First-principles data

r2SCAN run on ZrTi2Si6 (C222) finished: density = 4.395 g/cm³, mean distance to the nearest neighbour = 2.586 Å, lattice constant a = 4.851 Å, lattice constant b = 8.301 Å, lattice constant c = 6.671 Å, mean distance from the Ti site to its 10 nearest neighbours = 2.716 Å
r2SCAN run on Au3Cu (P4/mmm) finished: density = 16.93 g/cm³, mean distance to the nearest neighbour = 2.728 Å, lattice constant a = 2.862 Å, lattice constant c = 7.834 Å, mean distance from the Au site to its 12 nearest neighbours = 2.865 Å
r2SCAN run on HfNbTa2Ge2 (Cmcm) finished: density = 12.14 g/cm³, mean distance to the nearest neighbour = 2.717 Å, lattice constant a = 5.415 Å, lattice constant b = 14.51 Å, lattice constant c = 5.418 Å, mean distance from Hf to its 5 nearest neighbours = 2.757 Å
r2SCAN run on PNSe (P3_2) finished: density = 3.674 g/cm³, mean distance to the nearest neighbour = 1.805 Å, lattice constant a = 5.603 Å, lattice constant c = 6.183 Å, mean distance from the Se site to its 2 nearest neighbours = 2.285 Å
r2SCAN+rVV10 run on NiAlF6 (C2/m) finished: density = 3.861 g/cm³, mean distance to the nearest neighbour = 1.797 Å, lattice constant a = 4.644 Å, lattice constant c = 4.647 Å, β of the conventional cell = 106.0 °, mean distance from the Ni site to its 6 nearest neighbours = 1.870 Å
r2SCAN+D3(BJ) run on InBiCl6 (P312) finished: density = 3.793 g/cm³, mean distance to the nearest neighbour = 2.560 Å, lattice constant a = 6.695 Å, lattice constant c = 6.050 Å, mean distance from the Bi site to its 6 nearest neighbours = 2.725 Å
r2SCAN run on Ni3PtAl4 (Pmmm) finished: density = 7.967 g/cm³, mean distance to the nearest neighbour = 2.495 Å, lattice constant a = 2.999 Å, lattice constant b = 4.088 Å, lattice constant c = 8.145 Å, mean distance from the Ni site to its first shell of neighbours = 2.653 Å
r2SCAN run on GaSb (P4_2/mnm) finished: density = 5.206 g/cm³, mean distance to the nearest neighbour = 2.644 Å, lattice constant a = 7.501 Å, lattice constant c = 4.341 Å, mean distance from the Sb site to its 4 nearest neighbours = 2.664 Å [observed: GaSb (F-43m): density = 5.619 g/cm³ (single crystal, 293 K)]